crystal  space group  system  functional  remark  result
alpha-aluminum oxide  R-3c, #167  defect pair of a Cl-on-O substitution and an Y-on-Al substitution, charge 0, spin 1/2, about C1 symmetry, nucleus: Al with 5 O at 1.78 to 2.03 Å and 1 Cl at 2.12 Å, 4.15 Å from the atom with the most spin  HSE06  this charge is never the stable one  ²⁷Al nuclear quadrupole coupling constant (NQCC) -7.21 MHz; EFG asymmetry (Vxx − Vyy)/Vzz 0.57; local spin population from Voronoi analysis 0.037 electrons; s-orbital spin population in the atom's PAW sphere 0.017 electrons; PAW-sphere p spin population of the atom 0.012 electrons; d-orbital spin population in the atom's PAW sphere 0.003 electrons
aluminum nitride  -  defect pair of an O-on-N substitution and a Zr-on-Al substitution, charge 0, spin 1, about Cs symmetry, nucleus: Al with 1 O at 1.82 Å and 3 N at 1.85 to 1.88 Å, 3.21 Å from the atom with the most spin, mean of 2 alike  PBEsol on HSE06 geometries  the ground state is unsure  ²⁷Al nuclear quadrupole coupling constant (NQCC) 8.87 MHz; local spin population from Voronoi analysis 0.011 electrons